Calculated properties

According to ωB97X-D3(BJ), the reactant complex of the gas-phase abstraction Ru(MeCp)2 + H → Ru(cyclo[C(CH2)CHCHCHCH])(MeCp) + H2 (doublet state) has a length of the C–H bond that is cleaved in the reaction of 1.10 Å, a Mayer bond order of the C–H bond broken in the reaction of 0.96, a hydrogen–hydrogen distance for the bond formed by the reaction of 5.48 Å and a H–H Mayer bond order (bond formed in the reaction) of 0.00.
At the ωB97X-D3(BJ) level, the homogeneous gas-phase step Al(N(CH₃)₂)3 + Cl ⟶ HCl + Al(CH₃NCH₂)(N(CH₃)₂)2 shows a bond length r(C–H) (reactant 1, reacting bond) of 1.11 Å, a Mayer bond order (MBO) of the reactive C–H bond in the first reactant of 0.95, a Hirshfeld atomic charge on aluminum in reactant 1 of 0.58 e and a net atomic charge on the first reactant's reaction-site C from Hirshfeld population analysis of -0.07 e.
At the ωB97X-D3(BJ) level, the gas-phase abstraction Co(tmeda)Cl₂ + OH → Co(CH₃N(CH₂)CH₂CH₂N(CH₃)CH₃)Cl₂ + H₂O (tmeda: tetramethylethylenediamine) shows a bond length r(C–H) (reactant 1, reacting bond) of 1.10 Å, a Mayer bond order (MBO) of the reactive C–H bond in the first reactant of 0.95, a Hirshfeld atomic charge on cobalt in reactant 1 of 0.26 e and a net atomic charge on the first reactant's reaction-site C from Hirshfeld population analysis of -0.06 e.
According to ωB97X-D3(BJ), the transition state of the gas-phase abstraction Cu(Me-amd) + CH3 → Cu(CH3NC(CH3)NCH2) + CH4 (doublet path; Me-amd: N,N'-dimethylacetamidinate) has a d(C–H) of the breaking bond of 1.48 Å, a Mayer bond order of the breaking C–H bond of 0.41, a bond-forming C···H distance of 1.53 Å and a Mayer bond order of the incipient C···H bond of 0.33.
At the ωB97X-D3(BJ) level, the reactant complex of the gas-phase abstraction Rh(EtCp)(chd) + CH3 → Rh(cyclo[C(CH2CH2)CHCHCHCH])(chd) + CH4 (doublet; chd: 1,3-cyclohexadiene) shows a length of the C–H bond that is cleaved in the reaction of 1.10 Å, a Mayer bond order of the C–H bond broken in the reaction of 0.96, a separation of the carbon and hydrogen atoms between which the reaction forms a bond of 3.31 Å and a Mayer bond order for the carbon–hydrogen bond established in the course of the reaction of 0.00.
According to ωB97X-D3(BJ), the reactant complex of the gas-phase abstraction Rh(EtCp)(CO)2 + NH2 → Rh(cyclo[C(CHCH3)CHCHCHCH])(CO)2 + NH3 (doublet state) has a length of the C–H bond that is cleaved in the reaction of 1.10 Å, a Mayer bond order of the C–H bond broken in the reaction of 0.93, a separation of the nitrogen and hydrogen atoms between which the reaction forms a bond of 2.85 Å and a Mayer bond order for the nitrogen–hydrogen bond established in the course of the reaction of 0.00.
According to ωB97X-D3(BJ), the transition state for the gas-phase abstraction reaction W(CH₃)₆ + NH₂ → W(CH₂)(CH₃)₅ + NH₃ (doublet pathway) has a d(C–H) of the breaking bond of 1.28 Å, a Mayer bond order of the breaking C–H bond of 0.59, a bond-forming N···H distance of 1.34 Å and a Mayer bond order of the incipient N···H bond of 0.47.
At the ωB97X-D3(BJ) level, the gas-phase abstraction Rh(MeCp)(chd) + O → Rh(cyclo[CH2CHCHCHCHCH])(MeCp) + OH (chd: 1,3-cyclohexadiene) shows a bond length r(C–H) (reactant 1, reacting bond) of 1.11 Å, a Mayer bond order (MBO) of the reactive C–H bond in the first reactant of 0.94, a Hirshfeld atomic charge on rhodium in reactant 1 of 0.33 e and a net atomic charge on the first reactant's reaction-site C from Hirshfeld population analysis of -0.08 e.
At the ωB97X-D3(BJ) level, the gas-phase abstraction Ti(CH3)2Cp2 + OH → Ti(CH2)(CH3)Cp2 + H2O shows a bond length r(C–H) (reactant 1, reacting bond) of 1.10 Å, a Mayer bond order (MBO) of the reactive C–H bond in the first reactant of 0.91, a Hirshfeld atomic charge on titanium in reactant 1 of 0.34 e and a net atomic charge on the first reactant's reaction-site C from Hirshfeld population analysis of -0.28 e.
At the ωB97X-D3(BJ) level, the transition state of the gas-phase abstraction Sc(MeCp)3 + OH → Sc(cyclo[C(CH2)CHCHCHCH])(MeCp)2 + H2O (doublet pathway) shows a d(C–H) of the breaking bond of 1.42 Å, a Mayer bond order of the breaking C–H bond of 0.52, a bond-forming O···H distance of 1.23 Å and a Mayer bond order of the incipient O···H bond of 0.41.
According to ωB97X-D3(BJ), the transition state of the gas-phase abstraction Ni(EtCp)2 + CH3 → Ni(cyclo[C(CH2CH2)CHCHCHCH])(EtCp) + CH4 (doublet path) (remark: spin-contaminated) has a d(C–H) of the breaking bond of 1.32 Å, a Mayer bond order of the breaking C–H bond of 0.53, a bond-forming C···H distance of 1.37 Å and a Mayer bond order of the incipient C···H bond of 0.53.
According to ωB97X-D3(BJ), the activated complex in the gas-phase abstraction reaction of Nb(CH₃)₃Cl₂ with atomic hydrogen that yields Nb(CH₂)(CH₃)₂Cl₂ and H₂ (doublet pathway) has a d(C–H) of the breaking bond of 1.30 Å, a Mayer bond order of the breaking C–H bond of 0.50, a length of the forming H–H bond of 0.96 Å and a Mayer bond index of the incipient H–H bond of 0.46.